DFT results

orthorhombic silicon carbide (space group Amm2, orthorhombic), neutral C vacancy (next to 4 Si), C-rich environment, 48 atoms per supercell by MS1 (remark: doubtful: it includes the strain energy of another functional's geometry) => formation energy E_f 1.78 eV
tetragonal Cs2GeF2Cl4 (space group I4/mmm, tetragonal) by hybrid DFT (HSE06) => cell length a 7.180 Å, unit cell dimension c 10.32 Å, mass density 3.236 g/cm³, mean nearest-neighbor separation 2.429 Å, average nearest-neighbor distance for chlorine atoms 2.302 Å